Simulation summary

Crystal, Space group, Functional, Wavenumber of the lowest-lying optical phonon at the Brillouin zone centre (negative if imaginary) [1/cm]
Pt4Hf, "I4/m, no. 87", DFT-PBEsol, 100.1